First-principles data

rev-vdW-DF2 predicts that MoO2(C2H5)F/Mo(110) (remark: some starts fell apart, so it may be short-lived) has a shortest Mo(adsorbate)–Mo(surface) bond length of 2.54 Å, a shortest interfacial C–Mo bond, adsorbate C to surface Mo of 2.59 Å, a shortest interfacial H–Mo bond, adsorbate H to surface Mo of 2.07 Å, a shortest interfacial O–Mo bond, adsorbate O to surface Mo of 2.09 Å, a Mo–C bond distance in the adsorbate of 2.16 Å and a C–H bond distance in the adsorbate of 1.16 Å.